DFT results

VASP (PBEsol) predicts that SnS doped to 10^19.4 cm⁻³ with sodium, grown at 700 °C in 10^−4 bar of hydrogen with the anion chemical potential a fraction 1 of the way from the anion-poor to the anion-rich limit, and subsequently annealed at 350 °C (remark: hydrogen from H2 or its compound with the anion, whichever gives it the lower chemical potential) has a log₁₀ of the hole density in cm⁻³ of 20.16, an EA − EV of 0.00140 eV and a dopant chemical potential relative to saturation of -0.447 eV.
VASP (PBEsol with hybrid band edges) predicts that WS2 containing 10^19.7 Nb atoms/cm³, grown at 800 °C and anion richness 0.7 (0 = anion-poor, 1 = anion-rich) has a log₁₀ of the hole density in cm⁻³ of 18.52, an EA − EV of 0.186 eV, a decimal logarithm of the solubility in atoms per cubic centimetre of 20.36 and a dopant chemical potential relative to saturation of -0.355 eV.
Our DFT code (r²SCAN) gives ZnTe containing 10^17 P atoms/cm³, grown at 700 °C and anion richness 0.4 (0 = anion-poor, 1 = anion-rich) a log₁₀ of the hole density in cm⁻³ of 17.50, an EA − EV of 0.0447 eV and a dopant chemical potential relative to saturation of -0.984 eV.
Our DFT code (r²SCAN) gives Ge:Ga (N_Ga = 10^20.36 cm⁻³, T_growth = 900 °C) a log₁₀ of the hole density in cm⁻³ of 20.36 and an EA − EV of 0.00847 eV.
Our DFT code (r²SCAN) predicts that 4H-SiC grown at T = 2000 °C with anion share 1 and doped with Al to 10^19.2 cm^-3 has a log₁₀ of the hole density in cm⁻³ of 18.44, an EA − EV of 0.160 eV, a decimal logarithm of the solubility in atoms per cubic centimetre of 20.47 and a dopant chemical potential relative to saturation of -1.13 eV.
VASP (PBEsol with hybrid band edges) predicts that SnSe, doped with 10^19.4 cm⁻³ Na, grown at 700 °C with anion share 1 has a log₁₀ of the hole density in cm⁻³ of 19.82, a log10 of the number of compensating elementary charges per cm³ of 16.02, a decimal logarithm of the solubility in atoms per cubic centimetre of 20.44 and a dopant chemical potential relative to saturation of -0.371 eV.
Our DFT code (r²SCAN) predicts that GaAs doped to 10^20.21 cm⁻³ with zinc, grown at 1000 °C in 10^−1 bar of hydrogen with the anion chemical potential a fraction 0.73 of the way from the anion-poor to the anion-rich limit, and subsequently annealed at 475 °C has a log₁₀ of the hole density in cm⁻³ of 20.21, an EA − EV of 0.0222 eV, a log10 of the number of compensating elementary charges per cm³ of 16.73 and a dopant chemical potential relative to saturation of -0.412 eV.
VASP (PBEsol with hybrid band edges) gives GaAs containing 10^17.3 Mg atoms/cm³, grown at 600 °C and anion richness 0 (0 = anion-poor, 1 = anion-rich) a log₁₀ of the hole density in cm⁻³ of 17.27, an EA − EV of 0.0203 eV and a dopant chemical potential relative to saturation of -0.104 eV.